Simulation summary

An In atom (bonded to 6 O; 3.94 Å from the defect) at an O vacancy (charge 0; the missing O was bonded to 4 In; nearest metals In at 1.8 Å, In at 2.0 Å, In at 2.6 Å, In at 3.0 Å and In at 3.7 Å) in amorphous In2O3 was studied in DFT (r2SCAN) (remark: such values missed their lab check, which had only other elements; a learned potential made the glass; it may ionize in a larger cell), where its quadrupole coupling C_Q of ¹¹⁵In equals -174 MHz and its field-gradient asymmetry η equals 0.45.
An In atom (bonded to 5 O; to 6 O without the defect; 3.62 Å from the defect) at interstitial H (charge -1; as a hydroxyl; nearest metals Zn at 2.3 Å, In at 2.4 Å, Zn at 2.4 Å, Zn at 2.5 Å and Zn at 2.8 Å) in amorphous InGaZnO4 was studied in HSE06 on r²SCAN geometries (remark: such values missed their lab check, which had only other elements; a learned potential made the glass; it may ionize in a larger cell; metals trap two of the electrons, and in HSE06 such forms are almost never as stable as charge +1; includes a lasting rearrangement of the glass), where its quadrupole coupling C_Q of ¹¹⁵In equals -201 MHz.
An In atom (bonded to 5 O at 2.08 to 2.19 Å) in amorphous InGaZnO_x (In/Ga/Zn molar ratio 10/1/1) (non-defective cell, melt-quench realization 1) was studied in HSE06 on r²SCAN geometries (remark: such values missed their lab check, which had only other elements; a learned potential made the glass), where its quadrupole coupling C_Q of ¹¹⁵In equals 187 MHz.
An In atom (bonded to 5 O at 2.03 to 2.31 Å) in amorphous In-Ga oxide (In:Ga = 3:1) (defect-free, quenched sample 4) was studied in DFT (r2SCAN) (remark: such values missed their lab check, which had only other elements; a learned potential made the glass), where its quadrupole coupling C_Q of ¹¹⁵In equals 273 MHz and its field-gradient asymmetry η equals 0.40.
Within LAK on r²SCAN geometries, an In atom (bonded to 5 O; to 6 O without the defect; 2.84 Å from the defect) at interstitial H (charge -1; as a hydroxyl; nearest metals Zn at 2.5 Å, Ga at 2.5 Å, Zn at 2.5 Å, In at 2.6 Å and In at 2.8 Å) in amorphous InGaZnO_x (In/Ga/Zn molar ratio 3/1/1) (remark: such values missed their lab check, which had only other elements; a learned potential made the glass; it may ionize in a larger cell; metals trap two of the electrons, and in HSE06 such forms are almost never as stable as charge +1; includes a lasting rearrangement of the glass) is found to have a quadrupole coupling C_Q of ¹¹⁵In of 207 MHz.
Within LAK on r²SCAN geometries, an In atom (bonded to 5 O at 2.08 to 2.16 Å) in amorphous InGaZnO_x (In/Ga/Zn molar ratio 1/1/2) (non-defective cell, melt-quench realization 3) (remark: such values missed their lab check, which had only other elements; a learned potential made the glass) is found to have a quadrupole coupling C_Q of ¹¹⁵In of 107 MHz.
Within r²SCAN with semicore states, an In atom (bonded to 6 O at 2.08 to 2.46 Å) in amorphous InGaZnO_x (In/Ga/Zn molar ratio 5/1/6) (non-defective cell, melt-quench realization 4) (remark: such values missed their lab check, which had only other elements; a learned potential made the glass) is found to have a quadrupole coupling C_Q of ¹¹⁵In of -167 MHz.
An In atom (bonded to 6 O; 3.32 Å from the defect) at an O vacancy holding one H (charge -1; as H on metal; the missing O was bonded to 3 In and 1 Ga; nearest metals In at 1.6 Å, In at 1.7 Å, In at 2.5 Å, In at 3.3 Å and In at 3.4 Å) in amorphous InGaZnO_x (In/Ga/Zn molar ratio 4/1/1) was studied in HSE06 on r²SCAN geometries (remark: such values missed their lab check, which had only other elements; a learned potential made the glass; it may ionize in a larger cell; metals trap two of the electrons, and in HSE06 such forms are almost never as stable as charge +1), where its quadrupole coupling C_Q of ¹¹⁵In equals 288 MHz.
An In atom (bonded to 5 O; to 6 O without the defect; 2.65 Å from the defect) at an O vacancy (charge +2; the missing O was bonded to 3 In and 1 Ga; nearest metals Ga at 2.1 Å, In at 2.4 Å, In at 2.6 Å, Ga at 3.2 Å and In at 3.3 Å) in amorphous oxide of In and Ga in the atomic ratio 2:1 was studied in DFT (r2SCAN) (remark: such values missed their lab check, which had only other elements; a learned potential made the glass; the sign means little, as η is near 1), where its quadrupole coupling C_Q of ¹¹⁵In equals -189 MHz and its field-gradient asymmetry η equals 0.90.
Within r²SCAN with semicore states, an In atom (bonded to 6 O at 2.03 to 2.49 Å) in amorphous InGaZnO_x (In/Ga/Zn molar ratio 1/3/6) (non-defective cell, melt-quench realization 4) (remark: such values missed their lab check, which had only other elements; a learned potential made the glass; the sign means little, as η is near 1) is found to have a quadrupole coupling C_Q of ¹¹⁵In of -389 MHz.
Within LAK on r²SCAN geometries, an In atom (bonded to 5 O; 3.85 Å from the defect) at an O vacancy (charge +2; the missing O was bonded to 3 In and 1 Zn; nearest metals In at 2.4 Å, In at 2.5 Å, In at 2.6 Å, Zn at 2.8 Å and In at 3.5 Å) in amorphous InGaZnO_x (In/Ga/Zn molar ratio 3/1/2) (remark: such values missed their lab check, which had only other elements; a learned potential made the glass) is found to have a quadrupole coupling C_Q of ¹¹⁵In of 347 MHz.
Within LAK on r²SCAN geometries, an In atom (bonded to 6 O; 2.58 Å from the defect) at interstitial H (charge -1; as a hydroxyl; nearest metals Zn at 2.2 Å, Zn at 2.3 Å, In at 2.5 Å, In at 2.6 Å and In at 2.6 Å) in amorphous oxide of In and Zn in the atomic ratio 1:3 (remark: such values missed their lab check, which had only other elements; a learned potential made the glass; it may ionize in a larger cell; metals trap two of the electrons, and in HSE06 such forms are almost never as stable as charge +1; includes a lasting rearrangement of the glass) is found to have a quadrupole coupling C_Q of ¹¹⁵In of 148 MHz.
Within HSE06 on r²SCAN geometries, an In atom (bonded to 5 O; 3.78 Å from the defect) at an O vacancy (charge 0; the missing O was bonded to 1 In, 1 Ga and 1 Zn; nearest metals In at 1.9 Å, Zn at 2.0 Å, Ga at 2.0 Å, Zn at 3.2 Å and Zn at 3.3 Å) in amorphous InGaZnO_x (In/Ga/Zn molar ratio 1/1/4) (remark: such values missed their lab check, which had only other elements; a learned potential made the glass; it may ionize in a larger cell) is found to have a quadrupole coupling C_Q of ¹¹⁵In of 346 MHz.
An In atom (bonded to 5 O; to 6 O without the defect; 3.71 Å from the defect) at an O vacancy holding one H (charge +1; as H on metal; the missing O was bonded to 3 In and 1 Ga; nearest metals In at 1.9 Å, In at 2.5 Å, In at 2.6 Å, Ga at 2.7 Å and Zn at 3.0 Å) in amorphous InGaZnO_x (In/Ga/Zn molar ratio 1/2/1) was studied in HSE06 on r²SCAN geometries (remark: such values missed their lab check, which had only other elements; a learned potential made the glass; includes a lasting rearrangement of the glass), where its quadrupole coupling C_Q of ¹¹⁵In equals -227 MHz.
An In atom (bonded to 6 O; 3.72 Å from the defect) at an O vacancy holding two H (charge 0; as two H on metals; the missing O was bonded to 3 In and 1 Zn; nearest metals In at 1.9 Å, In at 2.5 Å, In at 2.5 Å, Zn at 2.6 Å and In at 3.6 Å) in amorphous InGaZnO_x (In/Ga/Zn molar ratio 5/1/3) was studied in DFT (r2SCAN) (remark: such values missed their lab check, which had only other elements; a learned potential made the glass), where its quadrupole coupling C_Q of ¹¹⁵In equals -57 MHz and its field-gradient asymmetry η equals 0.84.
Within LAK on r²SCAN geometries, an In atom (bonded to 6 O at 2.06 to 2.34 Å) in amorphous oxide of In and Zn in the atomic ratio 1:1 (non-defective cell, melt-quench realization 3) (remark: such values missed their lab check, which had only other elements; a learned potential made the glass) is found to have a quadrupole coupling C_Q of ¹¹⁵In of -268 MHz.
An In atom (bonded to 6 O at 2.09 to 2.37 Å) in amorphous In-Ga-Zn oxide (In:Ga:Zn = 2:3:1) (defect-free, quenched sample 2) was studied in LAK on r²SCAN geometries (remark: such values missed their lab check, which had only other elements; a learned potential made the glass), where its quadrupole coupling C_Q of ¹¹⁵In equals 298 MHz.
An In atom (neighbours O at 2.09, 2.10, 2.19 and 2.19 Å; H at 1.79 Å; nearest metal In at 3.25 Å; 1.79 Å from the defect) at an O vacancy holding one H (charge -1; as H on metal; the missing O was bonded to 3 In; nearest metals In at 1.7 Å, In at 1.9 Å, In at 2.4 Å, Ga at 3.4 Å and In at 3.4 Å) in amorphous oxide of In and Ga in the atomic ratio 1:1 was studied in HSE06 on r²SCAN geometries (remark: such values missed their lab check, which had only other elements; a learned potential made the glass; metals trap two of the electrons, and in HSE06 such forms are almost never as stable as charge +1), where its quadrupole coupling C_Q of ¹¹⁵In equals -281 MHz and its field-gradient asymmetry η equals 0.46.
Within HSE06 on r²SCAN geometries, an In atom (with a share of the trapped electrons; neighbours O at 2.14 and 2.43 Å; nearest metal Ga at 3.01 Å; 2.57 Å from the defect) at interstitial H (charge -1; as a hydroxyl; nearest metals Ga at 2.4 Å, Ga at 2.4 Å, In at 2.6 Å, In at 2.6 Å and Ga at 3.0 Å) in amorphous InGaZnO_x (In/Ga/Zn molar ratio 1/3/2) (remark: such values missed their lab check, which had only other elements; a learned potential made the glass; it may ionize in a larger cell; metals trap two of the electrons, and in HSE06 such forms are almost never as stable as charge +1) is found to have a quadrupole coupling C_Q of ¹¹⁵In of -359 MHz and a field-gradient asymmetry η of 0.61.
An In atom (neighbours O at 2.09, 2.10 and 2.17 Å; H at 1.75 Å; nearest metal In at 3.42 Å; 1.75 Å from the defect) at interstitial H (charge -1; as H on metal; nearest metals In at 1.7 Å, In at 3.1 Å, In at 3.2 Å, Ga at 3.4 Å and Ga at 3.5 Å) in amorphous InGaZnO_x (In/Ga/Zn molar ratio 2/2/1) was studied in LAK on r²SCAN geometries (remark: such values missed their lab check, which had only other elements; a learned potential made the glass; usually not the lowest form at this charge; includes a lasting rearrangement of the glass), where its quadrupole coupling C_Q of ¹¹⁵In equals -323 MHz and its field-gradient asymmetry η equals 0.82.
An In atom (bonded to 4 O; 3.44 Å from the defect) at an O vacancy holding one H (charge -1; as H on metal; the missing O was bonded to 3 In and 1 Zn; nearest metals Zn at 1.8 Å, In at 2.2 Å, In at 2.7 Å, In at 2.8 Å and In at 3.4 Å) in amorphous InGaZnO_x (In/Ga/Zn molar ratio 2/1/1) was studied in LAK on r²SCAN geometries (remark: such values missed their lab check, which had only other elements; a learned potential made the glass; it may ionize in a larger cell; metals trap two of the electrons, and in HSE06 such forms are almost never as stable as charge +1), where its quadrupole coupling C_Q of ¹¹⁵In equals -299 MHz.
Within LAK on r²SCAN geometries, an In atom (bonded to 6 O; 3.50 Å from the defect) at interstitial H (charge -1; as a hydroxyl; nearest metals Ga at 2.3 Å, Zn at 2.5 Å, Zn at 2.5 Å, Zn at 2.5 Å and Ga at 2.6 Å) in amorphous In-Ga-Zn oxide (In:Ga:Zn = 4:2:3) (remark: such values missed their lab check, which had only other elements; a learned potential made the glass; it may ionize in a larger cell; metals trap two of the electrons, and in HSE06 such forms are almost never as stable as charge +1) is found to have a quadrupole coupling C_Q of ¹¹⁵In of -219 MHz.
Within LAK on r²SCAN geometries, an In atom (bonded to 5 O; 2.72 Å from the defect) at an O vacancy holding one H (charge +1; as H on metal; the missing O was bonded to 3 In and 1 Zn; nearest metals Zn at 2.1 Å, In at 2.1 Å, In at 2.6 Å, In at 3.1 Å and In at 3.2 Å) in amorphous oxide of In and Zn in the atomic ratio 1:2 (remark: such values missed their lab check, which had only other elements; a learned potential made the glass) is found to have a quadrupole coupling C_Q of ¹¹⁵In of 187 MHz.